gas-phase conversion of Sn(CH3)3Cl to Sn(CH3)2Cl2 via protonolysis by HCl with release of CH4 by ωB97M-V//ωB97X-D3(BJ) (remark: this method missed its lab check on activation energies) -> ΔH‡ (298 K, singlet path, vs. separated reactants) 82.5 kJ mol⁻¹
HfO2 (monoclinic, (001) orientation) on SiO2 (amorphous), Si atom (bonded to 3 O at 1.62 to 1.65 Å and 1 Si at 2.32 Å; 1.3 Å from the defect's centre; 5.2 Å into the amorphous SiO2 from the interface) at an O vacancy (charge 0; 6.2 Å into the amorphous SiO2 from the interface) in a stack by HSE06 (remark: one small model of the interface) -> silicon partial atomic charge (IAO scheme, ground state) 1.41 e
hydroxyl-covered α-Al2O3(1-102) with terminal OH at 4.1/nm² and bridge-bonded OH at 4.1/nm², band of the bend of OH bonded to three Al (the lower in wavenumber of 2 such; 3 modes per cell) at the reacting site before the step O-H* + SiMe3(NMe2) → O-SiMe3* + HNMe2, 1.2 nm² cell by rev-vdW-DF2 (remark: not checked against measurements) -> absolute IR intensity A per cell (E-field perpendicular to the surface) 25 km/mol
amorphous InGaZnO4 with a low mass density of 5.53 g cm⁻³, O atom (neighbours Zn at 1.96 Å (which has 4 O), Zn at 2.14 Å (4 O), In at 2.14 Å (6 O), In at 2.21 Å (3 O); 2.95 Å from the defect) at an O vacancy (charge 0; the missing O was bonded to 2 In and 1 Zn; nearest metals In at 1.6 Å, In at 1.9 Å, Zn at 3.4 Å, Zn at 3.4 Å and Zn at 3.5 Å), 1 eV broadening, energy scale calibrated to ZnO's measured peak by r2SCAN with a full core hole (remark: not checked against measurements; a learned potential made the glass) -> X-ray absorption cross section at the single peak of the oxygen K edge 1.05 Mb